Calculated properties

Q: What does HSE06 on r2SCAN geometries give for an O atom (bonded to 2 In, 1 Ga and 1 Zn; to 1 In, 1 Ga and 1 Zn without the defect; 2.89 Å from the defect) at interstitial H (charge -1; as H on metal; nearest metals Zn at 1.6 Å, Zn at 1.7 Å, Zn at 2.5 Å, Zn at 2.9 Å and Zn at 3.1 Å) in low-density amorphous InGaZnO4 (5.53 g/cm³) (remark: such values missed their lab check; a learned potential made the glass; usually not the lowest form at this charge; includes a lasting rearrangement of the glass)?
A: The quadrupole coupling C_Q of ¹⁷O is 2.87 MHz.